First-principles data

Compound	Symmetry	Case	Functional	Result
anti-Ruddlesden–Popper Bi2Ca4O	-	sheared by +4.5% between the [100] and [001] axes	GGA-PBEsol	frequency of the lowest Γ-point optical mode (negative values denote imaginary frequencies) 59.65 cm^-1
Al4SiC4	P63mc	+3% uniaxial strain along [1-100], other dimensions held	HSE06	frequency of the lowest Γ-point optical mode (negative values denote imaginary frequencies) 84.49 cm^-1
Al2GaInN4	Pmm2	-	r²SCAN	frequency of the lowest Γ-point optical mode (negative values denote imaginary frequencies) 123.6 cm^-1; average κL at 300 K 85.75 W/m-K; average lattice thermal conductivity of the isotopically pure crystal at 300 K 87.53 W/m-K
BeHg2Zn2Te5	R3m	-	PET-MAD-S 1.6 (machine-learned potential)	frequency of the lowest Γ-point optical mode (negative values denote imaginary frequencies) 19.52 cm^-1
tetragonal zircon bismuth vanadate	-	ε_[100] = +1.6%, uniaxial	r²SCAN	frequency of the lowest Γ-point optical mode (negative values denote imaginary frequencies) 46.41 cm^-1
Cu3Au-type Pt3V	-	ε_[001] = -1.5%, uniaxial	MEAM (force field)	frequency of the lowest Γ-point optical mode (negative values denote imaginary frequencies) 126.3 cm^-1
BiO2	C2/c	-2.4% uniaxial strain along [100]	PET-OMat-S (machine-learned potential)	frequency of the lowest Γ-point optical mode (negative values denote imaginary frequencies) 50.75 cm^-1
Ni7Ag	Fm-3m	-	EAM (force field)	frequency of the lowest Γ-point optical mode (negative values denote imaginary frequencies) 97.02 cm^-1
CaB2SnO6	R-3c	-	r²SCAN	frequency of the lowest Γ-point optical mode (negative values denote imaginary frequencies) 60.26 cm^-1
magnesium orthovanadate (Mg3V2O8)	Cmce	(001) plane strained biaxially by +1%, remaining dimensions unchanged	GGA-PBEsol	frequency of the lowest Γ-point optical mode (negative values denote imaginary frequencies) 136.6 cm^-1; average ε∞ 3.775; directionally averaged long-wavelength refractive index 1.943
NaCa2BiO	P4/mmm	-	GGA-PBEsol	frequency of the lowest Γ-point optical mode (negative values denote imaginary frequencies) 106.9 cm^-1
mercury selenide (HgSe)	P3_221	-	r²SCAN	frequency of the lowest Γ-point optical mode (negative values denote imaginary frequencies) 29.82 cm^-1